Computed values

When intermetallic In6GaBi4 (space group P-6m2) is calculated with r2SCAN+rVV10, the In 5s orbital occupancy per atom is 1.4, the centroid of the occupied In 5s PDOS (E_F = 0) is -4.61 eV, the In 5p orbital occupancy per atom is 1.7, the Ga 4s orbital occupancy per atom is 1.4, the centroid of the occupied Ga 4s PDOS (E_F = 0) is -5.34 eV and the Ga 4p orbital occupancy per atom is 1.7.

We ran DFT-r2SCAN on CmSb3O9 (space group Cmcm) and found that its number of electrons in occupied 6d states per curium atom is 1.0, its centre of the filled Cm 6d band with respect to the valence band maximum is -2.91 eV, its number of electrons in occupied 5f states per curium atom is 7.1, its centre of the filled Cm 5f band with respect to the valence band maximum is -1.11 eV, its Sb 5s orbital occupancy per atom is 0.7 and its Sb 5s-band center vs. VBM (occupied states) is -8.25 eV.

When rhodium gallium germanide (RhGaGe) (space group Ima2) is calculated with DFT-r2SCAN, the Ge 4s orbital occupancy per atom is 1.4, the centroid of the occupied Ge 4s PDOS (E_F = 0) is -8.37 eV, the Ge 4p orbital occupancy per atom is 2.5 and the centroid of the occupied Ge 4p PDOS (E_F = 0) is -3.82 eV.

When BiGa(SeO3)3 (space group P212121) is calculated with DFT-r2SCAN, the Bi 6s orbital occupancy per atom is 1.8, the Bi 6s-band center vs. VBM (occupied states) is -8.03 eV, the Bi 6p orbital occupancy per atom is 1.3, the Bi 6p-band center vs. VBM (occupied states) is -3.70 eV, the Ga 4s orbital occupancy per atom is 0.5 and the Ga 4s-band center vs. VBM (occupied states) is -6.76 eV.

When YNbRh2Sb2 (space group Pmn21) is calculated with DFT-r2SCAN, the Y 4d orbital occupancy per atom is 2.2, the Y 4d-band center vs. VBM (occupied states) is -2.30 eV, the Nb 4d orbital occupancy per atom is 4.1, the Nb 4d-band center vs. VBM (occupied states) is -2.48 eV, the Rh 4d orbital occupancy per atom is 8.4 and the Rh 4d-band center vs. VBM (occupied states) is -2.82 eV.

When Ag2NiPO4 (space group Pmn21) is calculated with r2SCAN+U, the Ag 4d orbital occupancy per atom is 9.9, the centroid of the occupied Ag 4d PDOS (E_F = 0) is -3.74 eV, the Ni 3d orbital occupancy per atom is 8.2, the centroid of the occupied Ni 3d PDOS (E_F = 0) is -4.72 eV, the P 3p orbital occupancy per atom is 1.0 and the centroid of the occupied P 3p PDOS (E_F = 0) is -7.49 eV.

When BiZrSi2O8 (space group I-4m2) is calculated with DFT-r2SCAN, the Si 3p orbital occupancy per atom is 0.8, the centroid of the occupied Si 3p PDOS (E_F = 0) is -5.06 eV, the O 2p orbital occupancy per atom is 5.0 and the centroid of the occupied O 2p PDOS (E_F = 0) is -3.57 eV.

We ran DFT-r2SCAN on intermetallic Zr5FeRu4 (space group P4/mmm) and found that its Zr 4d orbital occupancy per atom is 2.9, its centroid of the occupied Zr 4d PDOS (E_F = 0) is -2.73 eV, its Fe 3d orbital occupancy per atom is 6.9, its centroid of the occupied Fe 3d PDOS (E_F = 0) is -1.65 eV, its Ru 4d orbital occupancy per atom is 7.4 and its centroid of the occupied Ru 4d PDOS (E_F = 0) is -2.72 eV.

When Cs2PbF8 (space group C2/m) is calculated with DFT-r2SCAN, the F 2p orbital occupancy per atom is 5.4 and the F 2p-band center vs. VBM (occupied states) is -1.25 eV.

When Sc5SbTe4 (space group Immm) is calculated with r2SCAN+rVV10, the Te 5s orbital occupancy per atom is 1.7, the centroid of the occupied Te 5s PDOS (E_F = 0) is -12.92 eV, the Te 5p orbital occupancy per atom is 4.7 and the centroid of the occupied Te 5p PDOS (E_F = 0) is -4.61 eV.

We ran DFT-r2SCAN on intermetallic Pt4Au5 (space group I4/mmm) and found that its Pt 5d orbital occupancy per atom is 9.1, its centroid of the occupied Pt 5d PDOS (E_F = 0) is -2.68 eV, its Au 5d orbital occupancy per atom is 9.7 and its centroid of the occupied Au 5d PDOS (E_F = 0) is -4.18 eV.

When BaBiInBr6 (space group P-31c) is calculated with r2SCAN+rVV10, the Ba 5p orbital occupancy per atom is 6.0, the Ba 5p-band center vs. VBM (occupied states) is -12.54 eV, the Bi 6s orbital occupancy per atom is 2.0, the Bi 6s-band center vs. VBM (occupied states) is -10.35 eV, the Bi 6p orbital occupancy per atom is 2.0 and the In 5s orbital occupancy per atom is 1.9.

When intermetallic Ti3Rh2IrGa3 (space group P-62m) is calculated with DFT-r2SCAN, the Ti 3d orbital occupancy per atom is 2.8, the centroid of the occupied Ti 3d PDOS (E_F = 0) is -2.14 eV, the Rh 4d orbital occupancy per atom is 8.3, the centroid of the occupied Rh 4d PDOS (E_F = 0) is -3.18 eV, the Ir 5d orbital occupancy per atom is 8.0 and the centroid of the occupied Ir 5d PDOS (E_F = 0) is -3.46 eV.

We ran DFT-r2SCAN on scandium aluminum germanide (Sc2Al3Ge) (space group R-3m) and found that its Sc 3d orbital occupancy per atom is 1.9, its centroid of the occupied Sc 3d PDOS (E_F = 0) is -1.76 eV, its Al 3p orbital occupancy per atom is 2.3, its centroid of the occupied Al 3p PDOS (E_F = 0) is -3.98 eV, its Ge 4s orbital occupancy per atom is 1.3 and its centroid of the occupied Ge 4s PDOS (E_F = 0) is -9.17 eV.

When intermetallic LaMgCuGa2 (space group I-4m2) is calculated with DFT-r2SCAN, the La 5d orbital occupancy per atom is 2.2, the centroid of the occupied La 5d PDOS (E_F = 0) is -1.88 eV, the La 4f orbital occupancy per atom is 0.1, the centroid of the occupied La 4f PDOS (E_F = 0) is -1.34 eV, the Cu 3d orbital occupancy per atom is 9.7 and the centroid of the occupied Cu 3d PDOS (E_F = 0) is -2.76 eV.

We ran DFT-r2SCAN on lithium zirconium nitride (LiZr2N3) (space group Immm) and found that its Zr 4d orbital occupancy per atom is 2.1, its Zr 4d-band center vs. VBM (occupied states) is -3.12 eV, its N 2p orbital occupancy per atom is 4.2 and its N 2p-band center vs. VBM (occupied states) is -2.46 eV.